Computed values

AB-type thermal ALD process (A = TiF4, B = Si3H8) for TiSi2 on Si-terminated TiSi2(111) in the C54 structure, doses: 10 Pa for 2 s then 100 Pa for 10 s, with 5 s purges | a mean-field microkinetic model on optB88-vdW//rev-vdW-DF2 (worse than guessing on published processes) (remark: this model missed its lab check; some by-products' volatility is assumed; saturation is unsure, as dense layers rebuild the surface; self-limited growth; the amount may depend on the film's assumed reach) | net Si atom uptake per ALD cycle at 300 °C: 3.9 atoms/nm² | net Ti atom uptake per ALD cycle at 300 °C: 1.9 atoms/nm² | net Si atom uptake per ALD cycle at 400 °C: 8.9 atoms/nm² | net Ti atom uptake per ALD cycle at 400 °C: 4.5 atoms/nm²
TaSi2 thermal ALD with alternating TaF5 and Si2H6 pulses, TaF5 first, on Si-terminated TaSi2(10-12), doses: 10 Pa for 2 s then 100 Pa for 10 s, with 5 s purges | a mean-field microkinetic model on r2SCAN+rVV10//rev-vdW-DF2 (worse than guessing on published processes) (remark: this model missed its lab check; some by-products' volatility is assumed; saturation is unsure, as dense layers rebuild the surface; no growth of TaSi2; that may be false, as this functional puts deposition too far uphill) | net Si atom uptake per ALD cycle at 100 °C: 0.00 atoms/nm² | net Ta atom uptake per ALD cycle at 100 °C: 0.00 atoms/nm²
WSi2 thermal ALD with alternating WF6 and SiH3N(CH3)2 pulses, WF6 first, on Si-terminated tetragonal WSi2(112), doses: 10 Pa for 2 s then 100 Pa for 10 s, with 5 s purges | a mean-field microkinetic model on rev-vdW-DF2 (worse than guessing on published processes) (remark: this model missed its lab check; some by-products' volatility is assumed; saturation is unsure, as dense layers rebuild the surface; self-limited growth, with solid C favoured; the amount may depend on the film's assumed reach) | net Si atom uptake per ALD cycle at 400 °C: 24 atoms/nm² | net W atom uptake per ALD cycle at 400 °C: 12 atoms/nm²